First-principles data

Crystal, Case, Method, Remark, Binding energy offset of the tantalum 4f7/2 photoemission peak from the substrate's own peak [eV]
"bare cubic TaN(100), distorted", "surface Ta atom (bonded to 4 N, and to N of the adsorbate; 0.5 Å below the adsorbate-free surface's top heavy atom) beside intact adsorbed HfCp(NMe2)3, coverage 0.65 per nm²", PBEsol ΔSCF on r2SCAN+rVV10 geometries, "its lab check passed, but had no case like this; the thin slab distorts; the surface is metastable, as it has a lower form; the slab is probably too thin, so it may be 0.4 eV off; a bond of the surface opens", -0.65